DFT results

PBEsol gives CuAu2In (P4/mmm) a formation energy of -0.09 eV/atom.
OFR2 gives Ti6Zn2As (P-62m) a formation energy of -0.37 eV/atom.
HSE06 gives AlB3N3P (R3m) a formation energy of -0.65 eV/atom.
rSCAN gives HfGeO4 (Cmmm) a formation energy of -2.82 eV/atom.
HSE06+D3(BJ) predicts that Sc2InSbTe6 (Cm) (remark: doubtful: it includes the strain energy of another functional's geometry) has a formation energy of -0.81 eV/atom.
PET-MAD-S 1.6 (machine-learned potential) gives NbVAl2 (I4/mmm) a formation energy of -0.28 eV/atom.
r²SCAN+D3(BJ) gives Au2Al3 (P-3m1) a formation energy of -0.34 eV/atom.
PBEsol gives RbBaHgBi (F-43m) a formation energy of -0.59 eV/atom.
BEEF-vdW predicts that LaY2Cu (P4mm) has a formation energy of -0.08 eV/atom.
HSE06 gives RuCo2Al3 (P4/mmm) a formation energy of -0.58 eV/atom.
PBEsol predicts that Ag2SiS3 (P21/c) has a formation energy of -0.39 eV/atom.
SCAN gives Nb4CuGa (I422) (remark: doubtful: it includes the strain energy of another functional's geometry) a formation energy of -0.15 eV/atom.
r²SCAN gives Sr2PdAg (R3m) a formation energy of -0.38 eV/atom.
PET-OMat-S (machine-learned potential) gives WMoTiC3 (P-6) a formation energy of -0.20 eV/atom.
r²SCAN predicts that Ba2TiTaO6 (P4/mmm) has a formation energy of -3.32 eV/atom.
PET-MAD-S 1.6 (machine-learned potential) predicts that In2NP (P3m1) has a formation energy of -0.09 eV/atom.
HSE06 gives HgMgZnS2Se (Pm) a formation energy of -0.89 eV/atom.
PET-OMat-S (machine-learned potential) predicts that InGa3As4 (R3m) has a formation energy of -0.29 eV/atom.
LDA gives Sc4SeTe5 (R-3m) a formation energy of -1.34 eV/atom.
HSE06 gives MoRu3Al2 (Cmmm) a formation energy of -0.65 eV/atom.
HSE06 predicts that AuSnSb2 (Cmmm) has a formation energy of 0.02 eV/atom.
HSE06 gives NaRhF6 (R-3) a formation energy of -1.83 eV/atom.
r²SCAN+rVV10 gives Sn3PbF4Br4 (Cm) a formation energy of -1.78 eV/atom.
r²SCAN predicts that CaPtAs (P-6m2) has a formation energy of -1.14 eV/atom.